Computed values

r2SCAN meta-GGA gives a Zn atom (neighbours O at 1.89, 1.94, 2.11 and 2.13 Å; nearest metal Ga at 2.73 Å; 3.78 Å from the defect) at an O vacancy (charge +2; the missing O was bonded to 2 Ga and 1 Zn; nearest metals Ga at 1.9 Å, Zn at 1.9 Å, Ga at 2.0 Å, Zn at 3.2 Å and Zn at 3.3 Å) in amorphous InGaZnO4 (cooled at 3 K/ps) (remark: not checked against measurements; a learned potential made the glass; without the cell's charged background, about 0.2 eV higher per unit of positive charge; with the core hole its sign may differ) a Zn 1s XPS binding energy shift (initial-state approximation) referenced to the mean of all Zn sites in the defect-free film of 0.74 eV and an initial-state ΔBE(Zn 1s) vs. the same atom without the defect of 0.49 eV.